DFT results

When the reaction [C7H5O2]* + Ru(tmm)(CO)3 → [C7H5O2]Ru(tmm)(CO)2* + CO (Ru(tmm)(CO)3 = tricarbonyl(trimethylenemethane)ruthenium) at a full inhibitor layer of benzoic acid (bound by PhCOOH → C7H5O2* + ½ H2; 5.6 per nm²), less one molecule per cell, on bare TiN(100) slab (surface cell area 1.78 nm²) is calculated with rev-vdW-DF2//r2SCAN+rVV10 (remark: not checked against measurements; from a constrained structure, not a true saddle), the apparent barrier (transition state vs. separated reactants) is 7.11 eV and the activation energy from the adsorbed state is 7.44 eV.
We ran transition-state theory on optB88-vdW//r2SCAN+rVV10 on the reaction C8H20NSi* + H2O → SiMe2(nBu)(NMe2) + OH* at a full inhibitor layer of butyl(dimethylamino)dimethylsilane (bound by SiMe2(nBu)(NMe2) → SiC8H20N* + ½ H2; 1.3 per nm²) on bare Cu(111) surface (in-plane cell area 1.48 nm², pressure of the gas 10 Pa) (remark: r2SCAN+rVV10 missed its lab check on layers' densities and losses) and found that its log10 of the net rate per site in s⁻¹ at 150 °C, ignoring competing reactions is -7.8, its log10 of the net rate per site in s⁻¹ at 250 °C, ignoring competing reactions is -6.1, its log10 of the net rate per site in s⁻¹ at 350 °C, ignoring competing reactions is -4.9 and its log10 of the net rate per site in s⁻¹ at 450 °C, ignoring competing reactions is -4.0.
We ran transition-state theory on optB88-vdW//r2SCAN+rVV10 on the reaction MoCl5 → MoCl5* (between the inhibitors) at a full inhibitor layer of hexanethiol (bound by HexSH → C6H13S* + ½ H2; 5.9 per nm²), less one molecule per cell, on bare Mo(110) (1.54 nm² cell, gas at 10 Pa) (remark: not checked against measurements; from a constrained structure, not a true saddle; the adsorbed precursor is ionized, so this holds only at about one per cell; the inhibitors move aside, over an unknown barrier; the reference layer relaxed to a lower form; the top may be a constrained point on the way into the layer; with estimated vibrations) and found that its Arrhenius activation energy of the reaction from the adsorbed state at 400 °C is 0.72 eV and its log10 k_fwd (k_fwd in s⁻¹, adsorbed reactant) at 400 °C is 6.8.
When the reaction Ru(tmm)(CO)3 → Ru(tmm)(CO)2* + CO (Ru(tmm)(CO)3 = tricarbonyl(trimethylenemethane)ruthenium) at a full inhibitor layer of butylphosphonic acid (bound by BuPO3H2 → PC4H10O3* + H*; 2.8 per nm²), less one molecule per cell, on native oxide of Co metal (wurtzite CoO(0001) model, 5.7 bridging OH groups per nm²) (surface cell area 1.40 nm²) is calculated with HSE06-D3(BJ)//r2SCAN+rVV10 (remark: not checked against measurements; an unconfirmed saddle), the apparent barrier (transition state vs. separated reactants) is 0.87 eV, the activation energy from the adsorbed state is 1.85 eV and the shift of the transition-state energy by the inhibitor, inhibited less uninhibited surface, each at its best site is -0.32 eV.
We ran transition-state theory on r2SCAN+rVV10 on the reaction MoO2Cl2 → MoO2Cl* + Cl* on hydroxylated hexagonal La2O3(0001) (10.0 OH/nm²) (in-plane cell area 1.20 nm², pressure of the gas 10 Pa) (remark: this method missed its lab check on sticking probabilities; a higher saddle may lie on the way; an unconfirmed saddle; other bonds change too; the product is barely a minimum; the slab has a lower form; the surface has many forms, and lower ones may exist; with estimated vibrations) and found that its log10 of the reverse rate constant in s⁻¹ at 250 °C is 12.4.
When tetrakis(dimethylamido)hafnium adsorbed on a full inhibitor layer of diethyl disulfide (bound by Et2S2 → 2 C2H5S*; 2.5 per nm²), less one molecule per cell, on bare Ru(0001) surface (surface cell area 1.57 nm²) is calculated with optB88-vdW//r2SCAN+rVV10 (remark: not checked against measurements), the adsorption energy for molecular (undissociated) adsorption, negative if favorable is -1.15 eV.
When the reaction Ru(tmm)(CO)3 → RuC7H6O3* (in which its C bonds to the surface's O; Ru(tmm)(CO)3 = tricarbonyl(trimethylenemethane)ruthenium) on bare amorphous HfO2 substrate (surface cell area 1.19 nm²) is calculated with rev-vdW-DF2//r2SCAN+rVV10 (remark: r2SCAN+rVV10 missed its lab check on barriers; one patch of a glass that a learned potential made), the apparent barrier (transition state vs. separated reactants) is -0.61 eV.
When tetrakis(dimethylamido)zirconium adsorbed on a full inhibitor layer of aniline (bound by aniline + OH* → C6H6N* + H2O; 2.3 per nm²), less one molecule per cell, on hydroxylated m-ZrO2(-111) with 4.5 × 10¹⁴ bridging OH/cm² (surface cell area 1.33 nm²) is calculated with transition-state theory on optB88-vdW//r2SCAN+rVV10 (remark: not checked against measurements; with estimated vibrations), the activation energy for molecular desorption from the Arrhenius equation at 250 °C is 1.98 eV, the log10 of the first-order rate constant for molecular desorption in s⁻¹ at 150 °C is 1.7, the log10 of the first-order rate constant for molecular desorption in s⁻¹ at 250 °C is 6.2 and the log10 of the first-order rate constant for molecular desorption in s⁻¹ at 350 °C is 9.2.
We ran transition-state theory on optB88-vdW//r2SCAN+rVV10 on the reaction Cl* + Hf(MeCp)2Me(OMe) → Me* + Hf(MeCp)2Cl(OMe) (Hf(MeCp)2Me(OMe) = methoxo(methyl)bis(methylcyclopentadienyl)hafnium) on Cl-capped silicon (100)-(2×1) surface, one Cl on each atom of the dimers (in-plane cell area 1.18 nm², pressure of the gas 10 Pa) (remark: not checked against measurements) and found that its log10(k_des/s⁻¹) of the gaseous product at 250 °C is 12.7.
When the reaction MoO2Cl2 → MoO2Cl2* (between the inhibitors) at a full inhibitor layer of ethanol (bound by EtOH → C2H5O* + ½ H2; 6.7 per nm²), less one molecule per cell, on bare W(110) surface (in-plane cell area 1.48 nm², pressure of the gas 10 Pa) is calculated with transition-state theory on r2SCAN+rVV10 (remark: not checked against measurements; from a constrained structure, not a true saddle; other bonds change too; the adsorbed precursor is ionized, so this holds only at about one per cell; the inhibitors move aside, over an unknown barrier; the reference layer relaxed to a lower form; the top may be a constrained point on the way into the layer; with estimated vibrations), the log10 of the net rate per site in s⁻¹ at 250 °C, ignoring competing reactions is 3.9, the log10 of the net rate per site in s⁻¹ at 400 °C, ignoring competing reactions is 3.1 and the log10 of the net rate per site in s⁻¹ at 550 °C, ignoring competing reactions is 2.5.
We ran transition-state theory on HSE06-D3(BJ)//r2SCAN+rVV10 on the reaction O-H* + MoO2(acac)2 → O-MoO2(acac)* + Hacac (MoO2(acac)2 = bis(acetylacetonato)dioxomolybdenum) at a full inhibitor layer of aniline (bound by aniline + OH* → C6H6N* + H2O; 4.5 per nm²), less one molecule per cell, on amorphous Al2O3 with 7.2 OH/nm² (in-plane cell area 1.11 nm², pressure of the gas 10 Pa) (remark: not checked against measurements; a higher saddle may lie on the way; crowded by its periodic images; from a constrained structure, not a true saddle; one patch of a glass that a learned potential made; the slab has a lower form; the top may be a constrained point on the way into the layer; with estimated vibrations) and found that its log10 of the net rate per site in s⁻¹ at 150 °C, ignoring competing reactions is -41.1, its log10 of the net rate per site in s⁻¹ at 250 °C, ignoring competing reactions is -34.1 and its log10 of the net rate per site in s⁻¹ at 350 °C, ignoring competing reactions is -29.3.
We ran transition-state theory on optB88-vdW//r2SCAN+rVV10 on the reaction Ru(EtCp)2 → C14H17Ru* + H* (by C-H scission, and then H2O leaves to the gas; Ru(EtCp)2 = bis(ethylcyclopentadienyl)ruthenium) at a full inhibitor layer of butanethiol (bound by BuSH + OH* → C4H9S* + H2O; 4.1 per nm²), less one molecule per cell, on amorphous MoO3 with 4.1 OH per nm² (a model of molybdenum's native oxide) (1.46 nm² cell, gas at 10 Pa) (remark: not checked against measurements; one patch of a glass that a learned potential made; the product can fall back, so it assumes a further step that takes 1 s; with estimated vibrations) and found that its log10 of the net rate per site in s⁻¹ at 150 °C, ignoring competing reactions is -12.5, its log10 of the net rate per site in s⁻¹ at 250 °C, ignoring competing reactions is -11.5 and its log10 of the net rate per site in s⁻¹ at 350 °C, ignoring competing reactions is -11.1.
We ran HSE06-D3(BJ)//r2SCAN+rVV10 on the reaction O-H* + HfCl4 → O-HfCl3* + HCl at a full inhibitor layer of 3-hexyne (bound by hexyne + H* → C6H11*; 2.7 per nm²) on amorphous WO3 with 4.1 OH per nm² (a model of tungsten's native oxide) (1.46 nm² cell) (remark: not checked against measurements; from a constrained structure, not a true saddle; one patch of a glass that a learned potential made; the products lie above the transition state) and found that its apparent barrier (transition state vs. separated reactants) is 0.65 eV and its shift of the transition-state energy by the inhibitor, inhibited less uninhibited surface, each at its best site is 1.51 eV.
When the reaction Si-H* + MoF6 → Si-MoF5* + HF on H-terminated Si0.5Ge0.5(100)-(2×1) (one H per dimer atom) (in-plane cell area 1.22 nm², pressure of the gas 10 Pa) is calculated with transition-state theory on HSE06-D3(BJ)//r2SCAN+rVV10 (remark: r2SCAN+rVV10 missed its lab check on sticking probabilities; a higher saddle may lie on the way; a structure isn't fully relaxed; an electron probably moves on adsorption; its electronic state is in doubt; one random arrangement of the alloy; with estimated vibrations), the log10 k_fwd (k_fwd in s⁻¹, adsorbed reactant) at 250 °C is 5.8.
We ran transition-state theory on r2SCAN+rVV10 on the reaction N-H* + SiMe3(NMe2) → N-SiMe3* + HNMe2 (SiMe3(NMe2) = (dimethylamino)trimethylsilane) on θ-TaN(0001), with a full layer of NH in the places of the next N (in-plane cell area 0.89 nm², pressure of the gas 10 Pa) (remark: this method missed its lab check on sticking probabilities; a structure isn't fully relaxed) and found that its log10 of the net rate per site in s⁻¹ at 150 °C, ignoring competing reactions is -30.7, its log10 of the net rate per site in s⁻¹ at 250 °C, ignoring competing reactions is -25.6, its log10 of the net rate per site in s⁻¹ at 350 °C, ignoring competing reactions is -22.0 and its log10 of the net rate per site in s⁻¹ at 450 °C, ignoring competing reactions is -19.5.
We ran r2SCAN+rVV10 on the reaction O-H* + HfCl4 → O-HfCl3* + HCl at a full inhibitor layer of octylphosphonic acid (bound by OctPO3H2 + OH* → PC8H18O3* + H2O; 4.1 per nm²), less one molecule per cell, on amorphous SiO2 with 4.1 OH/nm² (surface cell area 1.45 nm²) (remark: one patch of a glass that a learned potential made; the reference layer relaxed to a lower form; the slab has a lower form) and found that its interatomic distance between the reacting hydrogen and chlorine atoms at the transition state is 1.32 Å, its interatomic distance between the reacting hafnium and oxygen atoms at the transition state is 2.02 Å, its interatomic distance between the reacting oxygen and hydrogen atoms at the transition state is 1.78 Å and its interatomic distance between the reacting hafnium and chlorine atoms at the transition state is 2.87 Å.